Calculated properties

* gaseous SeO2Br, name: bromodioxoselenium: binary-encounter-Bethe (BEB) theory on G0W0 levels//ωB97X-D3(BJ) (remark: not checked against measurements) 12 eV total electron ionisation (EI) cross-section 0.0801 Å², 15 eV total electron ionisation (EI) cross-section 1.21 Å², 20 eV total electron ionisation (EI) cross-section 3.47 Å², 30 eV total electron ionisation (EI) cross-section 6.70 Å², 50 eV total electron ionisation (EI) cross-section 9.53 Å², 70 eV total electron ionisation (EI) cross-section 10.2 Å²
* gaseous LaCl2(OEt), name: dichloro(ethoxo)lanthanum: binary-encounter-Bethe (BEB) theory on G0W0 levels//ωB97X-D3(BJ) (remark: not checked against measurements) 12 eV total electron ionisation (EI) cross-section 0.817 Å², 15 eV total electron ionisation (EI) cross-section 3.68 Å², 20 eV total electron ionisation (EI) cross-section 8.32 Å², 30 eV total electron ionisation (EI) cross-section 14.5 Å², 50 eV total electron ionisation (EI) cross-section 19.5 Å², 70 eV total electron ionisation (EI) cross-section 20.4 Å²
* gaseous YCl3(NHMe2), name: trichloro(dimethylamine)yttrium: binary-encounter-Bethe (BEB) theory on G0W0 levels//ωB97X-D3(BJ) (remark: not checked against measurements) 12 eV total electron ionisation (EI) cross-section 0.518 Å², 15 eV total electron ionisation (EI) cross-section 3.76 Å², 20 eV total electron ionisation (EI) cross-section 9.11 Å², 30 eV total electron ionisation (EI) cross-section 16.3 Å², 50 eV total electron ionisation (EI) cross-section 22.1 Å², 70 eV total electron ionisation (EI) cross-section 23.1 Å²
* gaseous ZrCl2(OMe)2, name: dichlorodimethoxozirconium: binary-encounter-Bethe (BEB) theory on G0W0 levels//ωB97X-D3(BJ) (remark: not checked against measurements) 12 eV total electron ionisation (EI) cross-section 0.330 Å², 15 eV total electron ionisation (EI) cross-section 2.81 Å², 20 eV total electron ionisation (EI) cross-section 7.38 Å², 30 eV total electron ionisation (EI) cross-section 13.8 Å², 50 eV total electron ionisation (EI) cross-section 19.3 Å², 70 eV total electron ionisation (EI) cross-section 20.6 Å²
* gaseous WO2Me2, name: dimethyldioxotungsten: binary-encounter-Bethe (BEB) theory on G0W0 levels//ωB97X-D3(BJ) (remark: not checked against measurements) 12 eV total electron ionisation (EI) cross-section 0.141 Å², 15 eV total electron ionisation (EI) cross-section 1.35 Å², 20 eV total electron ionisation (EI) cross-section 4.58 Å², 30 eV total electron ionisation (EI) cross-section 9.07 Å², 50 eV total electron ionisation (EI) cross-section 12.9 Å², 70 eV total electron ionisation (EI) cross-section 13.9 Å²
* gaseous BH2(OiPr), name: isopropoxyborane: binary-encounter-Bethe (BEB) theory on G0W0 levels//ωB97X-D3(BJ) (remark: not checked against measurements) 12 eV total electron ionisation (EI) cross-section 0.0695 Å², 15 eV total electron ionisation (EI) cross-section 1.00 Å², 20 eV total electron ionisation (EI) cross-section 3.77 Å², 30 eV total electron ionisation (EI) cross-section 8.07 Å², 50 eV total electron ionisation (EI) cross-section 11.7 Å², 70 eV total electron ionisation (EI) cross-section 12.6 Å²
* gaseous GeS2, name: germanium disulfide: binary-encounter-Bethe (BEB) theory on G0W0 levels//ωB97X-D3(BJ) (remark: not checked against measurements) 12 eV total electron ionisation (EI) cross-section 0.811 Å², 15 eV total electron ionisation (EI) cross-section 2.84 Å², 20 eV total electron ionisation (EI) cross-section 5.70 Å², 30 eV total electron ionisation (EI) cross-section 9.08 Å², 50 eV total electron ionisation (EI) cross-section 11.1 Å², 70 eV total electron ionisation (EI) cross-section 11.0 Å²
* gaseous Zn(SiCl3)Cl, name: chloro(trichlorosilyl)zinc: binary-encounter-Bethe (BEB) theory on G0W0 levels//ωB97X-D3(BJ) (remark: not checked against measurements) 12 eV total electron ionisation (EI) cross-section 0.226 Å², 15 eV total electron ionisation (EI) cross-section 2.48 Å², 20 eV total electron ionisation (EI) cross-section 7.02 Å², 30 eV total electron ionisation (EI) cross-section 13.0 Å², 50 eV total electron ionisation (EI) cross-section 17.8 Å², 70 eV total electron ionisation (EI) cross-section 18.6 Å²